{"formula": "CrNi6Zn", "sg": "P4/mmm, #123", "xc": "r2SCAN", "chromium 3d occupation number per atom": 5.1, "occupied Cr 3d band center relative to the Fermi level [eV]": -2.63, "nickel 3d occupation number per atom": 8.9, "occupied Ni 3d band center relative to the Fermi level [eV]": -2.10, "zinc 3d occupation number per atom": 10, "occupied Zn 3d band center relative to the Fermi level [eV]": -7.38}
{"formula": "Rb3Tl2InCl6", "sg": "C2/m, #12", "xc": "r²SCAN+rVV10", "rubidium 4p occupation number per atom": 6.0, "VBM-referenced center of mass of the occupied Rb 4p partial DOS [eV]": -9.79, "thallium 6s occupation number per atom": 1.9, "VBM-referenced center of mass of the occupied Tl 6s partial DOS [eV]": -3.60, "thallium 6p occupation number per atom": 0.7, "indium 5s occupation number per atom": 1.9}
{"formula": "KTl", "sg": "Cmce, #64", "xc": "r2SCAN", "potassium 3p occupation number per atom": 6.0, "VBM-referenced center of mass of the occupied K 3p partial DOS [eV]": -15.64, "thallium 6s occupation number per atom": 1.5, "VBM-referenced center of mass of the occupied Tl 6s partial DOS [eV]": -5.80, "thallium 6p occupation number per atom": 2.1, "VBM-referenced center of mass of the occupied Tl 6p partial DOS [eV]": -1.44}
{"formula": "SmNiGa4", "sg": "Cmcm, #63", "xc": "r2SCAN", "gallium 4p occupation number per atom": 2.1, "occupied Ga 4p band center relative to the Fermi level [eV]": -3.62}
{"formula": "La3Pt8Zn", "sg": "R3m, #160", "xc": "r2SCAN", "zinc 3d occupation number per atom": 10, "occupied Zn 3d band center relative to the Fermi level [eV]": -7.47}
{"formula": "LaZrNi8B2", "sg": "P6/mmm", "xc": "r2SCAN", "nickel 3d occupation number per atom": 8.8, "occupied Ni 3d band center relative to the Fermi level [eV]": -2.29, "boron 2p occupation number per atom": 2.8, "occupied B 2p band center relative to the Fermi level [eV]": -4.85}
{"formula": "Rh2AuIn", "sg": "Fm-3m, #225", "xc": "r2SCAN", "rhodium 4d occupation number per atom": 8.5, "occupied Rh 4d band center relative to the Fermi level [eV]": -1.85, "gold 5d occupation number per atom": 9.6, "occupied Au 5d band center relative to the Fermi level [eV]": -4.32, "indium 5s occupation number per atom": 1.2, "occupied In 5s band center relative to the Fermi level [eV]": -6.09}
{"formula": "C14H14N2", "sg": "P-1", "xc": "r²SCAN+rVV10", "carbon 2p occupation number per atom": 2.9, "VBM-referenced center of mass of the occupied C 2p partial DOS [eV]": -5.30, "hydrogen 1s occupation number per atom": 0.7, "VBM-referenced center of mass of the occupied H 1s partial DOS [eV]": -6.42, "nitrogen 2p occupation number per atom": 3.4, "VBM-referenced center of mass of the occupied N 2p partial DOS [eV]": -5.69}
{"formula": "NiAs-type PtBi", "sg": "P63/mmc", "xc": "r2SCAN", "platinum 5d occupation number per atom": 9.1, "occupied Pt 5d band center relative to the Fermi level [eV]": -3.37, "bismuth 6s occupation number per atom": 1.9, "occupied Bi 6s band center relative to the Fermi level [eV]": -11.16, "bismuth 6p occupation number per atom": 3.0, "occupied Bi 6p band center relative to the Fermi level [eV]": -3.82}
{"formula": "BaNiPtGe2", "sg": "I-4m2, #119", "xc": "r2SCAN", "germanium 4s occupation number per atom": 1.6, "occupied Ge 4s band center relative to the Fermi level [eV]": -8.84, "germanium 4p occupation number per atom": 3.2, "occupied Ge 4p band center relative to the Fermi level [eV]": -3.24}
{"formula": "Ti4V2Mo5", "sg": "P-1, #2", "xc": "r2SCAN", "titanium 3d occupation number per atom": 2.9, "occupied Ti 3d band center relative to the Fermi level [eV]": -1.47, "vanadium 3d occupation number per atom": 3.9, "occupied V 3d band center relative to the Fermi level [eV]": -1.36, "molybdenum 4d occupation number per atom": 5.4, "occupied Mo 4d band center relative to the Fermi level [eV]": -2.15}
{"formula": "NASICON-type KHf2(PO4)3", "xc": "r2SCAN", "oxygen 2p occupation number per atom": 5.0, "VBM-referenced center of mass of the occupied O 2p partial DOS [eV]": -2.74}
{"formula": "C6H8ClNO", "sg": "P2_1/c, #14", "xc": "r²SCAN+rVV10", "carbon 2p occupation number per atom": 2.8, "VBM-referenced center of mass of the occupied C 2p partial DOS [eV]": -4.81, "hydrogen 1s occupation number per atom": 0.6, "VBM-referenced center of mass of the occupied H 1s partial DOS [eV]": -6.64, "oxygen 2p occupation number per atom": 4.7, "VBM-referenced center of mass of the occupied O 2p partial DOS [eV]": -4.79}
{"formula": "Zr4GeAs", "sg": "P4/mcc, #124", "xc": "r2SCAN", "zirconium 4d occupation number per atom": 3.1, "occupied Zr 4d band center relative to the Fermi level [eV]": -1.75, "germanium 4s occupation number per atom": 1.3, "occupied Ge 4s band center relative to the Fermi level [eV]": -9.14, "germanium 4p occupation number per atom": 3.0, "occupied Ge 4p band center relative to the Fermi level [eV]": -3.13}
{"formula": "Y3FeAlS7", "sg": "P63", "xc": "r2SCAN", "yttrium 4d occupation number per atom": 1.7, "iron 3d occupation number per atom": 6.4, "VBM-referenced center of mass of the occupied Fe 3d partial DOS [eV]": -3.24, "aluminum 3p occupation number per atom": 1.6, "sulfur 3p occupation number per atom": 4.8, "VBM-referenced center of mass of the occupied S 3p partial DOS [eV]": -3.33}
{"formula": "C8H7EuO9S", "sg": "P-1, #2", "xc": "r²SCAN+rVV10", "carbon 2p occupation number per atom": 2.6, "VBM-referenced center of mass of the occupied C 2p partial DOS [eV]": -4.53, "oxygen 2p occupation number per atom": 4.8, "VBM-referenced center of mass of the occupied O 2p partial DOS [eV]": -3.03, "sulfur 3p occupation number per atom": 1.5, "VBM-referenced center of mass of the occupied S 3p partial DOS [eV]": -6.59}